First-principles data

* amorphous Al2O3 with 7.2×10¹⁴ OH/cm², reaction acetone → acetone* (bound by its C and its O, with one of the surface's OH pulled off it and onto the C in the product's settled form), 1.11 nm² cell, gas at 10 Pa: transition-state theory on rev-vdW-DF2//r²SCAN+rVV10 (remark: this method missed its lab check on sticking probabilities; a lower path may exist; includes a surface proton's move; one patch of a glass that a learned potential made; the product can fall back, so it assumes a further step that takes 1 s; the slab has a lower form) log10 of the net rate per site in s⁻¹ at 150 °C, ignoring competing reactions -8.6, log10 of the net rate per site in s⁻¹ at 250 °C, ignoring competing reactions -9.9, log10 of the net rate per site in s⁻¹ at 350 °C, ignoring competing reactions -10.8, log10 of the net rate per site in s⁻¹ at 450 °C, ignoring competing reactions -11.4
* amorphous HfO2 with 6.7 OH per nm², reaction C4H7O2* + H2O → nPrCOOH + OH* at a full inhibitor layer of butanoic acid (bound by nPrCOOH + OH* → C4H7O2* + H2O; 5.0 per nm²), 1.19 nm² cell, gas at 10 Pa: transition-state theory on ωB97M-V//r²SCAN+rVV10 (remark: r2SCAN+rVV10 missed its lab check on layers' densities and losses; an upper limit; one patch of a glass that a learned potential made; the adsorbed product is no minimum; the loss may only thin the layer; the products lie above the transition state; the saddle covers only an earlier part of the step; the saddle may be that of another motion; the top comes before the co-reactant splits; with estimated vibrations) log10 of the net rate per site in s⁻¹ at 150 °C, ignoring competing reactions -8.7, log10 of the net rate per site in s⁻¹ at 250 °C, ignoring competing reactions -5.7, log10 of the net rate per site in s⁻¹ at 350 °C, ignoring competing reactions -3.7, log10 of the net rate per site in s⁻¹ at 450 °C, ignoring competing reactions -2.3
* clean TiN(100) surface, reaction [C2H5S]* + Ru(EtCp)2 → EtCp* + [C2H5S]Ru(EtCp) (Ru(EtCp)2 = bis(ethylcyclopentadienyl)ruthenium) at a full inhibitor layer of diethyl disulfide (bound by Et2S2 → 2 C2H5S*; 2.8 per nm²), 1.78 nm² cell, gas at 10 Pa: transition-state theory on rev-vdW-DF2//r²SCAN+rVV10 (remark: not checked against measurements; from a constrained structure, not a true saddle; its electronic state is in doubt; the final products' energy is unknown; with estimated vibrations) log10 of the net rate per site in s⁻¹ at 150 °C, ignoring competing reactions -57.5, log10 of the net rate per site in s⁻¹ at 250 °C, ignoring competing reactions -46.7, log10 of the net rate per site in s⁻¹ at 350 °C, ignoring competing reactions -39.3
* amorphous SiO2 with 4.1 OH per nm², reaction CoCp(CO)2 → Co(C5H5)(CO)* + CO (CoCp(CO)2 = dicarbonyl(cyclopentadienyl)cobalt) at a full inhibitor layer of acetic acid (bound by AcOH + OH* → C2H3O2* + H2O; 3.4 per nm²), less one molecule per cell,, 1.45 nm² cell, gas at 10 Pa: transition-state theory on optB88-vdW//r²SCAN+rVV10 (remark: not checked against measurements; a higher saddle may lie on the way; no saddle was found; one patch of a glass that a learned potential made; the products lie above the transition state; the slab has a lower form; with estimated vibrations) log10 of the net rate per site in s⁻¹ at 150 °C, ignoring competing reactions -15.2, log10 of the net rate per site in s⁻¹ at 250 °C, ignoring competing reactions -12.0, log10 of the net rate per site in s⁻¹ at 350 °C, ignoring competing reactions -9.9
* hydrogen-passivated Si0.5Ge0.5(100)-(2×1) surface with a single H on every dimer atom, reaction Si-H* + MoCl5 → Si-MoCl4* + HCl, 1.22 nm² cell, gas at 10 Pa: transition-state theory on r²SCAN+rVV10 (remark: this method missed its lab check on sticking probabilities; one random arrangement of the alloy; with estimated vibrations) log10 of the net rate per site in s⁻¹ at 150 °C, ignoring competing reactions 0.7, log10 of the net rate per site in s⁻¹ at 250 °C, ignoring competing reactions 0.5, log10 of the net rate per site in s⁻¹ at 350 °C, ignoring competing reactions 0.4, log10 of the net rate per site in s⁻¹ at 450 °C, ignoring competing reactions 0.4
* clean Ru(0001) surface, reaction Ru(tmm)(CO)3 → Ru(tmm)(CO)2* + CO* (Ru(tmm)(CO)3 = tricarbonyl(trimethylenemethane)ruthenium) at a full inhibitor layer of acetone (bound by acetone → C3H5O* + ½ H2; 4.4 per nm²), 1.57 nm² cell, gas at 10 Pa: transition-state theory on rev-vdW-DF2//r²SCAN+rVV10 (remark: not checked against measurements; from a constrained structure, not a true saddle; the inhibitors move aside, over an unknown barrier; the top may be a constrained point on the way into the layer; with estimated vibrations) log10 of the net rate per site in s⁻¹ at 150 °C, ignoring competing reactions -0.6, log10 of the net rate per site in s⁻¹ at 250 °C, ignoring competing reactions -0.6, log10 of the net rate per site in s⁻¹ at 350 °C, ignoring competing reactions -0.6
* clean W(110) surface, reaction Si(OH)(OtBu)3 → Si(OH)(OtBu)2* + OtBu* (Si(OH)(OtBu)3 = tris(tert-butoxy)(hydroxy)silane) at a full inhibitor layer of butanethiol (bound by BuSH → C4H9S* + ½ H2; 6.1 per nm²), 1.48 nm² cell, gas at 10 Pa: transition-state theory on r²SCAN+rVV10 (remark: not checked against measurements; a surface atom is drawn up, over an unknown barrier; from a constrained structure, not a true saddle; the final products' energy is unknown; with estimated vibrations) log10 of the net rate per site in s⁻¹ at 150 °C, ignoring competing reactions -153.9, log10 of the net rate per site in s⁻¹ at 250 °C, ignoring competing reactions -125.3, log10 of the net rate per site in s⁻¹ at 350 °C, ignoring competing reactions -105.8
* (2×1) oxygen-covered Mo(110) surface (½ ML in threefold sites), reaction HfCl4 → HfCl3* + Cl* at a full inhibitor layer of (dimethylamino)trimethylsilane (bound by SiMe3(NMe2) → SiC3H9* + C2H6N*; 1.1 per nm²), less one molecule per cell,, 1.82 nm² cell, gas at 10 Pa: transition-state theory on optB88-vdW//r²SCAN+rVV10 (remark: not checked against measurements; from a constrained structure, not a true saddle; the product can fall back, so it assumes a further step that takes 1 s; with estimated vibrations) log10 of the net rate per site in s⁻¹ at 150 °C, ignoring competing reactions 1.6, log10 of the net rate per site in s⁻¹ at 250 °C, ignoring competing reactions 1.3, log10 of the net rate per site in s⁻¹ at 350 °C, ignoring competing reactions 1.1